- hexagonal Ba3C3CoN3 (P63/m): DFT (r2SCAN) formation energy relative to the convex hull 0.0 meV per atom, cohesive energy of the solid 5.54 eV/atom, crystallographic density Dx 4.43 g/cm³